Computed values

* Al10As2Sb3P5 (Pm): GGA-PBE (remark: doubtful: it includes the strain energy of another functional's geometry) mixing enthalpy with respect to R3m Al5AsSb4 and R3m Al5AsP4 43.90 meV atom⁻¹